Simulation summary

With rVV10, we obtain for Kr (P63/mmc, No. 194) a cell volume per atom of 42.3 Å³/atom.

Calculations on Ra4SrTe5 (R-3m, No. 166) (on the lattice of Ba4SrTe5) with PBEsol yield an average electron effective mass of 0.35 m₀.

Calculations on AgSnBi (I4mm) with N12-SX yield a N(E) within ~0.2 eV of EF of 0.330 states/eV per atom.

With LDA, we obtain for TaPd8 (I4/mmm, No. 139) a N(E) within ~0.2 eV of EF of 0.813 states/eV per atom.